{"compound": "LaCuO₂", "space_group": "#194", "method": "SCAN", "remark": "doubtful: it includes the strain energy of another functional's geometry", "formation energy [eV atom⁻¹]": -2.6}
{"compound": "Mg₄LaY", "space_group": "#216", "method": "vdW-DF-C09", "remark": "without LO-TO splitting", "highest-frequency Γ mode without LO–TO splitting [cm^-1]": 328}
{"compound": "ordered Mg₀.₅Cd₀.₂₅Zn₀.₂₅O", "space_group": "#156", "method": "GGA-PBEsol", "remark": "doubtful", "static ε_r": 8}
{"compound": "Pt₃Au₅", "space_group": "#166", "method": "PET-OMAD-S (machine-learned potential)", "volume [Å³/atom]": 16}
{"compound": "ReFeCo", "space_group": "P3m1", "method": "WC", "volume [Å³/atom]": 12}
{"compound": "ordered Cd₀.₅Zn₀.₅Te", "space_group": "#160", "system": "+4.5% shear, axes [1-100] and [0001]", "method": "DD-r2SCANH", "computed electronic band gap [eV]": 1.7}
{"compound": "NaCuSe", "space_group": "#63", "system": "6 GPa", "method": "r²SCAN", "wavenumber of the lowest-lying optical phonon at the Brillouin zone centre (negative if imaginary) [cm^-1]": 52.68, "direction-averaged optical dielectric constant": 6.602, "static refractive index n(0) averaged over directions": 2.569}
{"compound": "ordered AlSb₀.₅As₀.₅", "space_group": "#115", "method": "r²SCAN", "frequency of the highest optical mode at Γ in the computed cell [cm^-1]": 376.0, "ΔH_mix relative to AlAs (F-43m) and AlSb (F-43m) [meV atom⁻¹]": 38.50}
{"compound": "HgAsP", "space_group": "#160", "method": "LDA+SOC", "remark": "doubtful: it includes the strain energy of another functional's geometry", "formation energy [eV atom⁻¹]": 0.1}
{"compound": "TiV2C2", "space_group": "R-3m", "method": "GGA-PBEsol", "C33 [GPa]": 469.6, "C44 [GPa]": 113.6, "intraband plasma frequency ω_p (isotropic average) [eV]": 2.869, "in-plane Drude plasma frequency [eV]": 2.949, "ħω_p,c [eV]": 2.702, "ρ_0λ averaged over transport directions [10⁻¹⁶ Ω m²]": 21.20}
{"compound": "ScNiC₂", "space_group": "#38", "method": "r²SCAN", "polycrystalline transverse sound velocity [km s⁻¹]": 4.573, "θ_D from elastic constants [K]": 688.2}
{"compound": "In4Se3S", "space_group": "R3m", "system": "-0.5% uniaxial strain along [11-20]", "method": "RS-DDH", "computed electronic band gap [eV]": 1.3}
{"compound": "SrCaCu2", "space_group": "Fm-3m", "method": "r²SCAN", "density ρ [g/cc]": 4.360, "mean NN distance [angstrom]": 3.159, "length of lattice vector a [angstrom]": 7.295, "average distance from the Cu site to its 8 nearest neighbors [angstrom]": 3.159}
{"compound": "CaSiTeO6", "space_group": "P-6c2", "method": "mBEEF", "volume [Å³/atom]": 12}
{"compound": "VNO", "space_group": "#109", "method": "r²SCAN", "computed electronic band gap [eV]": 0.6}
{"compound": "CaIrCoSi₂", "space_group": "#119", "method": "HSE", "density of states within about 0.2 eV of the Fermi energy [states/eV per atom]": 0.224, "Voigt–Reuss–Hill shear modulus [GPa]": 96.37, "VRH Young's modulus [GPa]": 233.8, "C11 [GPa]": 284.4, "C12 [GPa]": 84.34, "C13 [GPa]": 72.50}
{"compound": "Ta2AuAl", "space_group": "Cmm2", "system": "on the lattice of Ta2AuZn", "method": "HSE", "computed electronic band gap [eV]": 0.0}
{"compound": "BaAu₃", "space_group": "#166", "method": "HSE", "volume [Å³/atom]": 27}
{"compound": "CsRb₂TaTe₄", "space_group": "#121", "method": "r²SCAN", "m_h* (harmonic average over directions) [m0]": 0.899}
{"compound": "NiAs-type BaO", "method": "GW (G0W0 from HSE06)", "computed electronic band gap [eV]": 4.1, "expt.": "BaO (Fm-3m): band gap 4.2 eV (single crystal)"}
{"compound": "ZrMoSe₃Te", "space_group": "#156", "system": "biaxial ε_∥ = -1%, (0001) plane", "method": "r2SCAN+rVV10", "computed electronic band gap [eV]": 0.0}
{"compound": "CdHg₆S₇", "space_group": "#160", "method": "GGA-PBEsol", "remark": "without LO-TO splitting", "highest-frequency Γ mode without LO–TO splitting [cm^-1]": 287}
{"compound": "NbOsSb", "space_group": "#216", "method": "TPSSh", "computed electronic band gap [eV]": 0.8}
{"compound": "ordered In₀.₂₅Ga₀.₇₅Te₀.₂₅Se₀.₇₅", "space_group": "#8", "method": "r2SCAN+D3(BJ)", "volume [Å³/atom]": 27}
{"compound": "BaLi₂HfSe₃S", "space_group": "#8", "method": "BEEF-vdW", "m_h* (harmonic average over directions) [m0]": 0.913}
{"compound": "Sn₇Sb", "space_group": "#121", "method": "SCAN+rVV10", "density of states within about 0.2 eV of the Fermi energy [states/eV per atom]": 0.501}
{"compound": "PtPd2In", "space_group": "P4/mmm", "method": "HSE", "computed electronic band gap [eV]": 0.0}
{"compound": "CaAl₃Ge", "space_group": "#8", "method": "GGA-PBEsol", "computed electronic band gap [eV]": 0.0}
{"compound": "Hg₇Se₅Te₂", "space_group": "#160", "method": "PET-OMat-S+D3(BJ) (machine-learned potential)", "Voigt–Reuss–Hill shear modulus [GPa]": 12.61, "VRH Young's modulus [GPa]": 34.53, "C11 [GPa]": 65.42, "C12 [GPa]": 34.21, "C13 [GPa]": 31.27, "C33 [GPa]": 71.33}
{"compound": "ScGa₅N₆", "space_group": "#156", "method": "PET-MAD-S 1.6 (machine-learned potential)", "remark": "without LO-TO splitting", "highest-frequency Γ mode without LO–TO splitting [cm^-1]": 738}
{"compound": "double perovskite Ba₂ScTaO₆", "method": "DFT-LDA", "static ε_r": 38}
{"compound": "WCo8", "space_group": "I4/mmm", "method": "GAM", "remark": "doubtful: it includes the strain energy of another functional's geometry", "formation energy [eV atom⁻¹]": 0.2}